- K4Ta3BiO12 [Im-3m], Ti substituting for Ta, 1 in 6: DFT (r2SCAN) unit cell dimension a 8.047 angstrom, average bond length at the dopant site (6 nearest neighbors) 1.996 angstrom, atomic volume change ΔΩ/Ω_0 -0.341 %
- wurtzite BP, substitutional Mn on the B site, 1/36 substitution: DFT (r2SCAN) unit cell dimension a 3.205 angstrom, unit-cell edge length c 5.337 angstrom, average bond length at the dopant site (4 nearest neighbors) 2.203 angstrom, atomic volume change ΔΩ/Ω_0 1.702 %
- tetragonal magnesium aluminum selenide (MgAl2Se4) [I-4], substitutional As on the Se site, 1/20 substitution: DFT (r2SCAN) unit cell dimension a 5.781 angstrom, unit-cell edge length c 10.78 angstrom, average bond length at the dopant site (3 nearest neighbors) 2.481 angstrom, atomic volume change ΔΩ/Ω_0 0.595 %
- rhombohedral GeSb2Te4 [R3m], substitutional Mg on the Ge site, 1/4 substitution: r²SCAN+rVV10 unit cell dimension a 4.230 angstrom, unit-cell edge length c 42.74 angstrom, average bond length at the dopant site (3 nearest neighbors) 2.849 angstrom, atomic volume change ΔΩ/Ω_0 0.002 %
- rhombohedral La-Co compound LaCo [R-3m]: DFT (r2SCAN) unit cell dimension a 4.000 angstrom, unit-cell edge length c 22.25 angstrom
- cubic iron indium nitride (Fe7InN2) [Fm-3m], substitutional O on the N site, 1/8 substitution: DFT (r2SCAN) unit cell dimension a 7.694 angstrom, average bond length at the dopant site (6 nearest neighbors) 1.959 angstrom, atomic volume change ΔΩ/Ω_0 0.130 %
- trigonal barium strontium antimonide (Ba2SrSb2) [P-3m1], substitutional Bi on the Sb site, 1/12 substitution: DFT (r2SCAN) unit cell dimension a 5.806 angstrom, unit-cell edge length c 7.407 angstrom, average bond length at the dopant site (8 nearest neighbors) 3.618 angstrom, atomic volume change ΔΩ/Ω_0 0.380 %
- Hf4ZnN3 [P63/mmc]: DFT (r2SCAN) unit cell dimension a 3.208 angstrom, unit-cell edge length c 24.29 angstrom
- Au5SiSb [P4/mmm]: DFT (r2SCAN) unit cell dimension a 4.292 angstrom, unit-cell edge length c 7.141 angstrom
- Pt4Cu2Al9 [P3m1], In substituting for Al (site 6 of 9), 1 in 27: DFT (r2SCAN) unit cell dimension a 4.216 angstrom, unit-cell edge length c 15.35 angstrom, average bond length at the dopant site (11 nearest neighbors) 2.861 angstrom, atomic volume change ΔΩ/Ω_0 1.017 %
- La2Rh4AlGe3 [P-4m2]: DFT (r2SCAN) unit cell dimension a 4.238 angstrom, unit-cell edge length c 10.34 angstrom
- rhombohedral perovskite LaCuO3, substitutional Zn on the Cu site, 1/8 substitution: DFT (r2SCAN) unit cell dimension a 5.496 angstrom, unit-cell edge length c 13.21 angstrom, average bond length at the dopant site (6 nearest neighbors) 2.020 angstrom, atomic volume change ΔΩ/Ω_0 0.628 %
- hexagonal Mg-Ir-Rh-Sn compound Mg4IrRhSn2 [P-6m2]: DFT (r2SCAN) unit cell dimension a 4.538 angstrom, unit-cell edge length c 8.597 angstrom
- monoclinic Mg-La-Co compound MgLa2Co2 [C2/m]: DFT (r2SCAN) unit cell dimension a 9.664 angstrom, lattice parameter b 5.795 angstrom, unit-cell edge length c 4.418 angstrom, density 6.337 g/cc, mean nearest-neighbour (NN) spacing 2.674 angstrom, cell angle beta (conventional cell) 117.2 deg
- tetragonal beryllium mercury sulfide (BeHgS2) [P-4m2], substitutional Ga on the Be site, 1/8 substitution: DFT (r2SCAN) unit cell dimension a 3.708 angstrom, unit-cell edge length c 5.819 angstrom, average bond length at the dopant site (4 nearest neighbors) 2.310 angstrom, atomic volume change ΔΩ/Ω_0 2.642 %
- Zn4Ga5Al2 [C2/m]: DFT (PBEsol) unit cell dimension a 20.60 angstrom, lattice parameter b 2.886 angstrom, unit-cell edge length c 6.157 angstrom, density 6.030 g/cc, mean nearest-neighbour (NN) spacing 2.643 angstrom, cell angle beta (conventional cell) 92.21 deg
- monoclinic lanthanum nickel platinum oxide (La2NiPtO6) [C2/m]: hybrid DFT (HSE06) (remark: not the ground state) unit cell dimension a 9.723 angstrom, lattice parameter b 5.510 angstrom, unit-cell edge length c 5.646 angstrom
- rhombohedral Lu-Pd compound Lu3Pd4 [R-3], substitutional Au on the Pd site (site 2 of 3), 1/16 substitution: DFT (r2SCAN) unit cell dimension a 12.90 angstrom, unit-cell edge length c 5.654 angstrom, average bond length at the dopant site (8 nearest neighbors) 2.943 angstrom, atomic volume change ΔΩ/Ω_0 0.569 %
- rhombohedral TlAsTe2 [R3m]: hybrid DFT (HSE06) unit cell dimension a 4.188 angstrom, unit-cell edge length c 24.48 angstrom, density 7.163 g/cc, mean nearest-neighbour (NN) spacing 2.999 angstrom, closest atom–atom distance 2.867 angstrom
- monoclinic ordered In0.625Ga0.375P0.5As0.5 [Cm], substitutional Ge on the Ga site (site 2 of 3), 1/6 substitution: DFT (r2SCAN) unit cell dimension a 27.06 angstrom, lattice parameter b 4.174 angstrom, unit-cell edge length c 7.157 angstrom, average bond length at the dopant site (4 nearest neighbors) 2.506 angstrom, atomic volume change ΔΩ/Ω_0 0.916 %
- monoclinic Mn-Fe-Pt-Ni compound Mn3Fe3Pt2Ni4 [P2/m]: DFT (PBEsol) unit cell dimension a 7.578 angstrom, lattice parameter b 2.620 angstrom, unit-cell edge length c 7.678 angstrom
- orthorhombic molybdenum manganese boride (MoMn2B4) [Immm]: DFT (PBEsol) unit cell dimension a 2.992 angstrom, lattice parameter b 3.046 angstrom, unit-cell edge length c 12.75 angstrom, density 7.118 g/cc, mean nearest-neighbour (NN) spacing 1.954 angstrom, closest atom–atom distance 1.785 angstrom
- hexagonal strontium palladium antimonide (SrPdSb) [P6_3/mmc]: DFT (r2SCAN) unit cell dimension a 4.548 angstrom, unit-cell edge length c 18.27 angstrom
- rhombohedral ordered PbS0.5Te0.5 [R3m]: hybrid DFT (HSE06) unit cell dimension a 4.306 angstrom, unit-cell edge length c 24.02 angstrom, density 7.413 g/cc, mean nearest-neighbour (NN) spacing 2.944 angstrom, closest atom–atom distance 2.829 angstrom